First-principles data

formula & symmetry & theory & absorption cross section per unit volume of a small sphere in water from 400 to 700 nm [μm²/μm³] & absorption cross section per unit volume of a small sphere in water from 700 to 1350 nm [μm²/μm³] \\
\hline
HfNZr & P3m1, no. 156 & DFT (r2SCAN) & 16 & 6.7 \\
Ni₃Y₂Zn & P6₃/mmc, no. 194 & DFT (r2SCAN) & 16 & 4.5 \\